formula	space group	case	theory	remark	highest-frequency Γ mode without LO–TO splitting [cm^-1]
Ti2Pt2NiCuAl2	P-4m2, #115	at a pressure of 5 GPa	PBEsol	without LO-TO splitting	349
CaCdHf2O6	Imm2, #44	-	MACE-MPA-0 (machine-learned potential)	without LO-TO splitting	760
MgCd2Zn3S6	Cm, #8	-	MACE-MPA-0+D3(BJ) (machine-learned potential)	without LO-TO splitting	368
GeS2	I-42d, #122	(001) in-plane biaxial strain of -1.5%	r2SCAN	without LO-TO splitting	403
ordered Ba1.5Sr0.5AuO2I	Cm, #8	-	r2SCAN	without LO-TO splitting	586
TiMoS4	R3m, #160	uniaxial [1-100] strain of -0.8%	rVV10	without LO-TO splitting	425
YNb2Ru3	P4/mmm, #123	-	PBEsol	without LO-TO splitting	228
ferroelectric LiTaO3	-	(10-10) in-plane biaxial strain of -1.6%	r2SCAN	without LO-TO splitting	930
K3TeH	Pm-3m	-	PBEsol	without LO-TO splitting	683
Ba3Cr2S6	I4/mmm, #139	-	PBEsol	without LO-TO splitting	401
VRh	Cmmm, #65	uniaxial [001] strain of +1.6%	SevenNet-l3i5 (machine-learned potential)	without LO-TO splitting	252
MgCu2SiSeTe3	Cm, #8	-	HISS	without LO-TO splitting	402